Calculated properties

Q: What does r2SCAN ΔSCF on r2SCAN+rVV10 geometries give for a C atom (bonded to 2 H, O and C) of intact adsorbed EtOH on hydroxylated m-HfO2(-111) with 2.3 terminal OH, 2.3 bridging OH and 2.3 H2O per nm² (areal coverage of 0.76 per square nanometer) (remark: not checked against measurements)?
A: The core-level C 1s binding-energy shift (relative to C bonded to 2 H, O and C in gaseous EtOH) is -0.38 eV, the initial-state part of the C 1s shift (relative to C bonded to 2 H, O and C in gaseous EtOH) is 0.93 eV and the final-state (screening) part of the C 1s shift (relative to C bonded to 2 H, O and C in gaseous EtOH) is -1.31 eV.

Task: estimate the r2SCAN ΔSCF on r2SCAN+rVV10 geometries result for a C atom (in a molecule with no bond to the surface; bonded to 3 H and C; 0.5 Å below the adsorbate-free surface's top heavy atom) of intact adsorbed Hf(MeCp)2Me(OMe) on TMS-functionalized α-cristobalite SiO2(101) with 2.4 O-TMS and 2.4 OH per nm² (areal coverage of 0.61 per square nanometer) (remark: not checked against measurements; one of several forms of this termination).
Answer: core-level C 1s binding-energy shift (relative to C bonded to 3 H and C in gaseous Hf(MeCp)2Me(OMe), 1.50 Å from its heavy neighbour) -1.44 eV, initial-state part of the C 1s shift (relative to C bonded to 3 H and C in gaseous Hf(MeCp)2Me(OMe), 1.50 Å from its heavy neighbour) -0.56 eV and final-state (screening) part of the C 1s shift (relative to C bonded to 3 H and C in gaseous Hf(MeCp)2Me(OMe), 1.50 Å from its heavy neighbour) -0.88 eV